Simulation summary

Crystal; Space group; System; Method; Remark; Result; lab value
BeSe2Zn; #122; -; Boltzmann equation in r2SCAN; -; "share of the lattice thermal conductivity that is tunnelling between modes at 300 K by the Boltzmann equation in r2SCAN 0.98 %; ratio of the best direction's lattice thermal conductivity to the worst's at 300 K by the Boltzmann equation in r2SCAN 1.02; lattice thermal conductivity in its worst direction at 300 K by the Boltzmann equation in r2SCAN 17.70 W/(m K); mean width of the phonons, as a share of their frequency, at 300 K by the Boltzmann equation in r2SCAN 0.55 %; mean lattice thermal conductivity in r2SCAN at 300 K 17.8 W/(m K)"; -
O3PbRb2; #36; -; r2SCAN; -; formation energy -1.3 eV/atom; -
Ag2GeTe4Tl2; #13; (010)-oriented surface; r2SCAN+rVV10; perhaps lowered by a distortion; surface energy 0.2 J/m2; -
SiSe2 (silicon(IV) selenide); #122; -; HSE06+D3; -; "computed least direct gap 3.03 eV; computed band gap with spin-orbit coupling 2.95 eV; density 4.25 g/cm³; energy above competing phases 5 meV/atom"; "SiSe2 (Ibam): density = 3.65 g/cm³; SiSe2 (phase not stated): band gap = 2.4 eV"
Sb4SiTe7; #164; -; r2SCAN+D4; -; magnetic moment 0.0 μB/atom; -
Cd7MgO8; #156; temperature: 300, mass of: Mg, mass: 112.4; Boltzmann equation in r2SCAN, with Mg's mass set to 112.4; -; "mean lattice thermal conductivity at 300 K by the Boltzmann equation in r2SCAN, with one element's mass changed 7.88 W/(m K); lattice thermal conductivity in its best direction at 300 K by the Boltzmann equation in r2SCAN, with one element's mass changed 9.59 W/(m K); lattice thermal conductivity in its worst direction at 300 K by the Boltzmann equation in r2SCAN, with one element's mass changed 7.03 W/(m K); ratio of the best direction's lattice thermal conductivity to the worst's at 300 K by the Boltzmann equation in r2SCAN, with one element's mass changed 1.36; mean lattice thermal conductivity with one isotope of each element at 300 K by the Boltzmann equation in r2SCAN, with one element's mass changed 8.17 W/(m K); mean width of the phonons, as a share of their frequency, at 300 K by the Boltzmann equation in r2SCAN, with one element's mass changed 1.36 %"; -
NZr4; #10; spin-orbit: if heavy; phonons alone in r2SCAN, at 300 K; -; "phonon-limited resistivity at 300 K in r2SCAN, with any correction for spin-orbit coupling 75.81 μΩ cm; mean free path of electrons at 300 K in r2SCAN, with any correction for spin-orbit coupling 3.5 nm"; -
Ag2MgGeTe4; I-4; wavelength: 780, thickness: 2000, diameter: 20, bias: 3, gap: HSE06, bands: hse06; HSE06, with r2SCAN's spin-orbit correction; -; computed band gap in the photodiode 0.95 eV; -
Br2ClNd; #6; -; at 0 K, r2SCAN+rVV10; -; "largest clamped Pockels coefficient r 0.91 pm/V; clamped n³r in the best direction 7.5 pm/V; clamped n³r over the permittivity along the field in the best direction 0.93 pm/V"; -
AsCuS2; #62; -; HSE06+D3; -; magnetic moment 0.0 μB/atom; -
CaCu5; #191; -; r2SCAN; -; volume 15 Å³/atom; -
AgCdCuS4Sn; #82; -; HSE06, with r2SCAN's spin-orbit correction; -; computed band gap in the photodiode 1.08 eV; -
BN2Ti4; #63; -; r2SCAN; -; volume 11 Å³/atom; -
Pb4SnTl4; #139; -; r2SCAN+rVV10; -; magnetic moment 0.0 μB/atom; -
BaTa2O6 (barium metatantalate); #162; -; Boltzmann equation in r2SCAN; -; "share of the lattice thermal conductivity that is tunnelling between modes at 300 K by the Boltzmann equation in r2SCAN 8.34 %; ratio of the best direction's lattice thermal conductivity to the worst's at 300 K by the Boltzmann equation in r2SCAN 2.08; lattice thermal conductivity in its worst direction at 300 K by the Boltzmann equation in r2SCAN 1.81 W/(m K); mean width of the phonons, as a share of their frequency, at 300 K by the Boltzmann equation in r2SCAN 2.92 %; mean lattice thermal conductivity in r2SCAN at 300 K 3.12 W/(m K)"; -
O5Y2Zr; #15; -; HSE06; -; computed least direct gap 4.88 eV; -
CuAl2-type NiTa2; -; wavelength: 633, thickness: 10; r2SCAN; -; "least plasma energy over polarisations 3.73 eV; ratio of the second-greatest to the greatest of the three principal plasma energies 0.86; reflectance at 633 nm 59 %; plasmonic quality −ε1/ε2 at 633 nm 0.08; lightness L* 81; redness a* -1"; -
CsTlSiSe3; C2/m; -; r2SCAN+rVV10; -; magnetic moment 0.0 μB/atom; -
La5Sn2Bi2; Cmce; -; r2SCAN; -; volume 34 Å³/atom; -
Ba2O5Y2; #55; -; r2SCAN; -; electronic permittivity by r2SCAN 3.83; -
cubic spinel zinc indate; -; temperature: 300; HSE06; -; lattice thermal conductivity along c at 300 K by the Boltzmann equation in HSE06 17.09 W/(m K); -
Ba4Mo3O10; #139; -; r2SCAN+U; -; magnetic moment 0.0 μB/atom; -
Ca3In; P63/m; -; r2SCAN; -; bulk modulus 23 GPa; -
Rb2Te2; #189; -; r2SCAN+rVV10; -; formation energy -1.0 eV/atom; -